First-principles data

| Formula | Space group | Method | Result |
|---|---|---|---|
| TiRh3Al2 | Cmme | r2SCAN-L | net moment 0.00 μB per atom |
| (0 0 1) Ni3GeSb surface | Pnma | RPBE | adsorption energy of H by RPBE -0.29 eV; adsorption energy of S by RPBE -0.93 eV; adsorption energy of H less that of S by RPBE 0.65 eV |